compound; space group; case; theory; remark; result; experimental value
zinc aluminate spinel; Fd-3m; +1% [110] uniaxial strain; HSE06+BSE; -; refractive index n at 589 nm with electron-hole interaction 1.856; unstrained ZnAl2O4 (gahnite, Fd-3m): refractive index 1.8 (at 589 nm, approximate value)
Cd3STe2; Imm2; -1% (001) biaxial strain; r²SCAN; -; "a-axis lattice constant 4.441 Å; cell parameter along the b axis 13.33 Å; c-axis length 6.379 Å; volumetric mass density 5.492 g cm⁻³; mean nearest-neighbour distance 2.646 Å; shortest center-to-vertex distance in the Cd coordination polyhedron 2.549 Å"; -
SrPbMo2O8; I-4; -1.6% uniaxial strain along [001]; HSE06; -; average transverse strain 0.452 %; -
GeSi2O6; C222; -0.8% (001) biaxial strain; r²SCAN; -; "a-axis lattice constant 5.078 Å; cell parameter along the b axis 8.953 Å; c-axis length 5.713 Å; volumetric mass density 2.874 g cm⁻³; mean nearest-neighbour distance 1.621 Å; shortest center-to-vertex distance in the Si coordination polyhedron 1.604 Å"; -
Mn3Co; P63/mmc; -; r²SCAN; -; V/N 10 Å3/atom; -
Ga3PNSb; P3m1; -; LDA; doubtful; near-Fermi-level density of states (DOS, window half-width ≈ 0.2 eV) 0.151 states/eV per atom; -
Pt5Au; P-62m; keeping the Pt5Cu lattice; SevenNet-l3i5 (machine-learned potential); -; "polycrystalline shear modulus in the Voigt-Reuss-Hill approximation 66.25 GPa; aggregate Young's modulus Y (VRH) 184.6 GPa; elastic tensor component C11 401.4 GPa; elastic tensor component C12 272.2 GPa; elastic tensor component C13 212.6 GPa; elastic tensor component C33 402.4 GPa"; -
Pt5NiAg4; P4/mmm; -; MACE-MPA-0 (machine-learned potential); -; "elastic tensor component C44 57.20 GPa; ν_VRH 0.348; polycrystalline longitudinal sound velocity 3.749 km/s; isotropic aggregate V_S 1.809 km/s; Debye temperature from elastic wave velocities 240.7 K"; -
Ga2Sc2Se3Te3; P2/m; -; rVV10; -; enthalpy of formation -0.9 eV atom⁻¹; -
Ta5Cr2; R-3m; +1.5% (0001) biaxial strain; r²SCAN; -; perpendicular strain ε_⊥ along the (0001) normal -1.323 %; -
WFeB2; Pnma; -; r²SCAN; -; enthalpy of formation -0.2 eV atom⁻¹; -
LaY2ScP4; Imma; -2.25% biaxial strain in the (001) plane; HSE06; -; calculated band gap 0.0 eV; -